hexagonal TaW<sub>2</sub> (#194); hybrid DFT (HSE06); N(E) within ~0.4 eV of E<sub>F</sub>: 0.547 states/eV per atom; G<sub>VRH</sub>: 100.7 GPa; Young's modulus E in the Hill approximation: 269.2 GPa; elastic tensor component C<sub>11</sub>: 433.3 GPa; elastic tensor component C<sub>12</sub>: 200.4 GPa; elastic tensor component C<sub>13</sub>: 196.0 GPa